Calculated properties

Q: What does PBEsol give for La4Y2O9 [R3] (ε_biax = +0.5% in the (0001) plane)?
A: The ΔE vs. the undeformed cell is 0.559 meV per atom and the ⟨σ_∥⟩ (tension positive) is 1.234 GPa.

Q: What does PBE give for GeTiO4 [F-43m] (-4.5% biaxial strain in (001), no Poisson relaxation)?
A: The ΔE vs. the undeformed cell is 66.23 meV per atom and the ⟨σ_∥⟩ (tension positive) is -10.85 GPa.

Q: What does SevenNet-l3i5 (machine-learned potential) give for W2CuAl5 [P4/mmm] (under uniaxial strain of -0.8% in the [100] direction)?
A: The ΔE vs. the undeformed cell is -0.077 meV per atom and the applied uniaxial stress (σ > 0 for tension) is 0.183 GPa.

Q: What does PET-OMAD-S (machine-learned potential) give for zirconium titanate (ZrTiO4) [Cmmm] (uniaxial strain ∥ [010]: +2.25%, transverse dimensions constant)?
A: The ΔE vs. the undeformed cell is 7.175 meV per atom and the applied uniaxial stress (σ > 0 for tension) is 8.630 GPa.